TlNbCl$_{6}$ (C2/c) was studied in r2SCAN+rVV10, where its electron mass (at 3° from [10−1]) equals 0.97 m_e, its electron mass (at 4° from [101]) equals 2.7 m_e and its electron mass (along b) equals 3.2 m_e.